[DFT (PBEsol)] tetragonal HfPtNiSi2 (space group I-4m2): minimum optical phonon frequency ω_min at the Γ point (imaginary modes negative) = 61.06 cm^-1
[DFT (PBEsol)] rhombohedral MgLu2GeO6 (space group R3), +1.2% (0001) biaxial strain: minimum optical phonon frequency ω_min at the Γ point (imaginary modes negative) = 119.5 cm^-1, orientationally averaged electronic relative permittivity ε_r,∞ = 4.216, n_∞ (orientational average) = 2.053, birefringence n_∥ − n_⊥ relative to the optic axis = -0.052
[PET-OMat-S+D3(BJ) (machine-learned potential)] orthorhombic Sc2SSe2 (space group Immm): minimum optical phonon frequency ω_min at the Γ point (imaginary modes negative) = 102.9 cm^-1
[DFT (r2SCAN)] orthorhombic Nb8AsP7 (space group Cmm2), under 6 GPa: minimum optical phonon frequency ω_min at the Γ point (imaginary modes negative) = 94.02 cm^-1
[PET-MAD-S 1.6 (machine-learned potential)] orthorhombic KLi2F3 (space group Immm), biaxially strained by +1.6% in the (010) plane, cell otherwise fixed: minimum optical phonon frequency ω_min at the Γ point (imaginary modes negative) = 124.9 cm^-1
[LDA+SOC] trigonal Sc2GaAlN4 (space group P3m1): minimum optical phonon frequency ω_min at the Γ point (imaginary modes negative) = 103.2 cm^-1
[PET-OMAD-S (machine-learned potential)] HfIrAu2 (space group P4/mmm): minimum optical phonon frequency ω_min at the Γ point (imaginary modes negative) = 97.53 cm^-1
[DFT (r2SCAN)] hexagonal Ca2Cu2NAs (space group P-6m2): minimum optical phonon frequency ω_min at the Γ point (imaginary modes negative) = -174.7 cm^-1
[PET-OMat-S (machine-learned potential)] LaAuS2 (space group Pnnm): minimum optical phonon frequency ω_min at the Γ point (imaginary modes negative) = 35.99 cm^-1
[DFT (PBEsol)] tetragonal TaMo5Ir2 (space group P-4m2): minimum optical phonon frequency ω_min at the Γ point (imaginary modes negative) = 89.31 cm^-1
[DFT (PBEsol)] tetragonal La2MnO4 (space group I4/mmm) (remark: not the ground state): minimum optical phonon frequency ω_min at the Γ point (imaginary modes negative) = 123.7 cm^-1
[Stillinger-Weber (force field)] rhombohedral CdHg3Se4 (space group R3m), under 0.5 GPa: minimum optical phonon frequency ω_min at the Γ point (imaginary modes negative) = 33.49 cm^-1
[HSE06+D3(BJ)] YLu2F3Br6 (space group C2/m), +1% uniaxial strain along [001], other dimensions held: minimum optical phonon frequency ω_min at the Γ point (imaginary modes negative) = 40.44 cm^-1
[SevenNet-0 (machine-learned potential)] SrIr2As2 (space group I4/mmm): minimum optical phonon frequency ω_min at the Γ point (imaginary modes negative) = 26.31 cm^-1
[PET-OMat-S (machine-learned potential)] tetragonal ScCuMnGe2 (space group I-4m2): minimum optical phonon frequency ω_min at the Γ point (imaginary modes negative) = 96.21 cm^-1
[PET-OMAD-S (machine-learned potential)] trigonal InAl2P2Sb (space group P3m1): minimum optical phonon frequency ω_min at the Γ point (imaginary modes negative) = 58.71 cm^-1, mean κ_lat (T = 300 K) = 8.678 W/m-K, lattice thermal conductivity κ_⊥ (normal to c) at room temperature = 11.39 W/m-K, c-axis lattice thermal conductivity at room temperature = 3.264 W/m-K, average κ_L at room temperature (isotopically pure) = 8.686 W/m-K